DFT results

With HSE06, we obtain for Nb3Rh in Pm-3n (+1% uniaxial strain along [110], other dimensions held) a calculated VBM–CBM gap of 0.00 eV. In the lab, unstrained Nb3Rh (A15, Pm-3n) shows a band gap of 0 eV (a metal, no gap).
Calculations on potassium cyanide (KCN) in Pmmn with SCAN0 yield a calculated VBM–CBM gap of 7.97 eV.
With HSE06, we obtain for B1 P2 Ru3 Sc3 in P-62m a calculated VBM–CBM gap of 0.00 eV.
With HSE06, we obtain for indium sesquioxide (In2O3) in C2/m a calculated VBM–CBM gap of 2.10 eV. Experiment gives In2O3 (bixbyite, Ia-3) an optical gap of 3.71 eV.
Calculations on Mg2 Nb2 Zr1 in I4/mmm (in the unit cell of Mg2Hf2Zr) with r²SCAN yield a calculated VBM–CBM gap of 0.00 eV.
Calculations on K2NaInI4 in P2/m (+0.75% uniaxial strain along [010]) with HSE06 yield a calculated VBM–CBM gap of 3.48 eV.
With r²SCAN+D3(BJ), we obtain for zinc-blende boron monophosphide in F-43m (under biaxial strain of -1.2% in the (111) plane) a calculated VBM–CBM gap of 1.31 eV. In experiments on unstrained BP (F-43m), the band gap is 2.1 eV.
Calculations on Bi1 O5 V1 in C2/c with r²SCAN50+SOC yield a calculated VBM–CBM gap of 5.19 eV.
Calculations on Cl5 Cs2 Ga1 in I4mm (in the unit cell of Cs2InCl5) with r²SCAN yield a calculated VBM–CBM gap of 4.10 eV.
With HSE06, we obtain for Bi1 Na2 Se1 Te3 Y1 in Pm a calculated VBM–CBM gap of 2.14 eV.
Calculations on Li2TiF6 in Fm-3m with B3PW91 yield a calculated VBM–CBM gap of 7.36 eV.
With HSE06, we obtain for Cu1 V1 in Pmma (in the unit cell of VPt) a calculated VBM–CBM gap of 0.00 eV.
With DD-r²SCANH, we obtain for BaTiNb2O8 in P-3m1 (-3% uniaxial strain along [11-20]) a calculated VBM–CBM gap of 5.62 eV.
Calculations on CsTlO2 in R-3m (-0.75% biaxial strain in the (0001) plane) with HSE06 yield a calculated VBM–CBM gap of 2.17 eV.
With r²SCAN, we obtain for Al2 As1 O8 P1 in Cmmm a calculated VBM–CBM gap of 2.69 eV.
Calculations on C1 Nb2 Si1 in Imm2 with HSE03 yield a calculated VBM–CBM gap of 0.00 eV.
With HSE06, we obtain for Fe7Ga in Fm-3m a calculated VBM–CBM gap of 0.00 eV.
With HSE06, we obtain for Ge1 I6 Sb1 Tl1 in P312 a calculated VBM–CBM gap of 2.23 eV.
Calculations on reidite (ZrSiO4) in I41/a (+2.4% biaxial strain in the (001) plane, other dimensions held) with r²SCAN yield a calculated VBM–CBM gap of 4.48 eV. When unstrained ZrSiO4 (phase not stated) is measured, the band gap is 6.5 eV.
Calculations on Au1 Ga1 Zr1 in F-43m with HSE06 yield a calculated VBM–CBM gap of 0.93 eV.
Calculations on Ag3 K3 Sb2 in R-3m with WC yield a calculated VBM–CBM gap of 1.17 eV.
With HSE06, we obtain for Ta4CuAg2 in Cmmm a calculated VBM–CBM gap of 0.00 eV.
With DD-r²SCANH, we obtain for Bi6 O8 S1 in R-3 a calculated VBM–CBM gap of 3.18 eV.
Calculations on B2 ScPt with optB88-vdW yield a calculated VBM–CBM gap of 0.00 eV. In experiments on it, the band gap is 0 eV (CsCl type, a metal, no gap).